| formula | system | theory | remark | result |
|---|---|---|---|---|
| interstitial O in amorphous Ga-Zn-O with an Ga/Zn atomic ratio of 1/2 | at a site where it rests at charge 0 as a peroxide ion, with O bonded to Zn at 1.96 Å, Ga at 1.98 Å, and O bonded to Ga at 1.89 Å, Zn at 2.08 Å | r²SCAN | a learned potential made the glass; not checked against measurements, and a related check on crystals missed; a single hole may be bound too weakly; one site in one model; the holes would rather be in the valence band | E_CBM - E(−/0) 1.80 eV; E(−/0) - E_VBM -0.24 eV |
| O interstitial defect in amorphous In2O3 | at a site where it rests at charge 0 as a peroxide ion, with O bonded to In at 2.12 Å, In at 2.20 Å, and O bonded to In at 2.17 Å, In at 2.21 Å | DD-PBE0 | a learned potential made the glass; not checked against measurements, and a related check on crystals missed; a single hole may be bound too weakly; one site in one model; includes a lasting rearrangement of the glass | E_CBM - E(−/0) 0.57 eV; E_CBM - E(2−/−) 1.35 eV; E(−/0) - E_VBM 2.10 eV; E(2−/−) - E_VBM 1.32 eV |